First-principles data

Formula & Symmetry & System & Method & Remark & Result & experiment \\
\hline
KBiTeSe & R3m, no. 160 & - & DD-r2SCANH & - & computed electronic band gap 1.97 eV & - \\
Sr$_{2}$CuGa & R3m, no. 160 & - & r2SCAN meta-GGA & - & formation energy from the elements -0.28 eV/atom & - \\
SnPb$_{3}$Cl$_{8}$ & Cm, no. 8 & - & DFT (PBEsol) & - & compression modulus 24 GPa & - \\
Mg$_{2}$B & P$\bar{3}$m1, no. 164 & - & SevenNet-0 (machine-learned potential) & without LO-TO splitting & maximum zone-center phonon frequency (no LO-TO splitting) 572 cm⁻¹ & - \\
SrMgZnAl & F$\bar{4}$3m, no. 216 & external pressure of 1.5 GPa & WC & - & DOS within ~0.2 eV of E$_{F}$ 0.326 states/eV per atom; Fermi velocity averaged over the Fermi surface 8.768 10⁵ m/s & - \\
RuRhZnSn & F$\bar{4}$3m, no. 216 & - & r2SCAN meta-GGA & - & computed electronic band gap 0.00 eV & - \\
In3GaAs2Sb2 & Pmm2 & - & DFT (PBEsol) & - & θ$_{D}$^el 225.2 K & - \\
CaHfO3 & C2/m & - & SevenNet-0+D3(BJ) (machine-learned potential) & - & formation energy from the elements -3.45 eV/atom & CaHfO3 (Pnma): formation enthalpy -433 kcal/mol (298 K) \\